V_Si-3H complex near the Si$_{3}$N$_{4}$/Si(001) interface, 1.2 Å into the Si from interface 1
functional: DFT (r2SCAN)
remark: one site in one model; includes a wider rearrangement of the stack; the carrier is trapped on other atoms nearby; not checked against measurements
binding energy (positive if bound) relative to 3 separate atoms of interstitial H 8.5 Å into the Si (Fermi level at mid-gap of Si): 5.21 eV
binding energy (positive if bound) relative to 3 separate atoms of interstitial H 8.5 Å into the Si (Fermi level at the CBM of Si): 5.30 eV